Simulation summary

At the mTASK level, Rb4AuI2Cl (P2/m) (remark: doubtful) shows a hole effective mass (harmonic mean over directions) of 3.497 mₑ.

According to LDA, HfZrTi2As2 (I4mm) (under an applied pressure of 5 GPa) has a density of states within about 0.2 eV of the Fermi energy of 0.495 states/eV per atom.

According to LDA, TiTe3 (P21/m) (under an applied pressure of 4 GPa) has a density of states within about 0.2 eV of the Fermi energy of 0.399 states/eV per atom.

At the PBEsol level, KAu2PSe4 (I222) (under an applied pressure of 3 GPa) shows a lowest zone-centre optic mode frequency (negative when imaginary) of -32.00 cm^-1.

According to r2SCAN, Sr3Sc2O5S (P4/mmm) (+0.75% biaxial strain parallel to (001)) has a lowest zone-centre optic mode frequency (negative when imaginary) of 20.63 cm^-1, an average high-frequency dielectric constant of 4.200, a polarization-averaged long-wavelength refractive index of 2.049 and an optical birefringence (extraordinary minus ordinary) of -0.007.

According to HSE06, Cu2ZrAs2 (P-3m1) has a mean atomic volume of 17.2 Å^3/atom.

At the MACE-MPA-0 (machine-learned potential) level, HfTiTe4 (I-4m2) shows a maximum phonon frequency at Γ (simulation cell) of 144.3 cm^-1.

According to WC, Li2AgSn (Fm-3m) (in the unit cell of Rh2AgSn) has a density of states within about 0.2 eV of the Fermi energy of 0.273 states/eV per atom and a mean magnitude of the group velocity on the Fermi surface of 11.10 10⁵ m/s.

At the PBEsol level, BiTaO4 (I41/a) shows an E_form of -2.23 eV/atom.

According to r2SCAN+rVV10, Ni2In2Sb (P-3m1) has a density of states within about 0.2 eV of the Fermi energy of 0.471 states/eV per atom.

At the HSE06 level, Ag2GeS3 (Cc) (ε_biax = +1% in the (010) plane, all other strains zero) shows a lowest zone-centre optic mode frequency (negative when imaginary) of 26.77 cm^-1.

According to PBEsol, Mg4Te3Se (Pm-3m) has a computed energy band gap of 0.40 eV.